amorphous InGaZnO4 of low density (5.24 g/cm³), 19 non-hydroxyl O atoms (those within 4 Å of the defect) at an O vacancy holding two H (charge +2; as one H on metal and a hydroxyl; the missing O was bonded to 2 Ga and 2 Zn; nearest metals Ga at 1.8 Å, Ga at 1.9 Å, Zn at 2.6 Å, Zn at 3.4 Å and Zn at 3.6 Å) by r2SCAN (remark: not checked against measurements; a learned potential made the glass; includes a lasting rearrangement of the glass; without the cell's charged background, about 0.2 eV higher per unit of positive charge) => average O 1s XPS binding-energy shift (initial-state approximation, referenced to the same atoms without the defect) 0.05 eV